Simulation summary

Crystal & Symmetry & Method & Remark & Result \\
\hline
ScAgGa & P$\bar{6}$m2 & DFT-r2SCAN & metallic, and in good metals electrons carry most of the heat & B/G 1.86; longitudinal acoustic velocity 4.87 km s⁻¹; sound velocity v$_{T}$ (shear mode) 2.72 km s⁻¹; average sound velocity 3.03 km s⁻¹; Debye temperature T$_{D}$ 342 K; κ$_{min}$ 0.82 W m-1 K-1 \\
AlBC & P$\bar{6}$m2 & DFT-r2SCAN & - & plasma energy 3.42 eV; Fermi-surface rms average of v$_{F}$ 6.18 ×10⁵ m/s; ρλ 29.2 ×10⁻¹⁶ Ω m²; plasma frequency along the direction where it is lowest 3.30 eV; maximum Drude plasma frequency 3.49 eV; resistivity–mean free path product along the best axis 24.1 ×10⁻¹⁶ Ω m² \\
MgIrZnSi & P63mc & DFT-r2SCAN & - & modulus of rigidity 77.9 GPa; Young's modulus E 197 GPa; Poisson ratio 0.27; volumetric mass density 8.32 g/cc; K 134 GPa; A$_{U}$ 0.30 \\
CaScAl & P6$_{3}$/mmc & DFT-r2SCAN & - & E$_{form}$ -0.2 eV atom⁻¹ \\
LuAlO3 & Pnma & DFT-r2SCAN & - & C11 364 GPa; C12 154 GPa; C13 139 GPa; C22 357 GPa; C23 145 GPa; C33 395 GPa \\
YZrAu$_{2}$ & Amm2 & DFT-r2SCAN & - & nearest-neighbour bond length d(Y–Au) 2.90 Å; nearest-neighbour bond length d(Zr–Au) 2.93 Å \\
Hg$_{2}$I$_{3}$Cl & Pmm2 & r2SCAN+rVV10 & - & volume 37 Å³/atom \\
ErP5O14 & C2/c & r2SCAN shifted to the HSE06 gap & - & RI (589 nm, ⊥ bc plane) 1.59; refractive index for 589 nm light polarised parallel to the b-axis 1.61; refractive index at 589 nm for light polarized along c 1.62 \\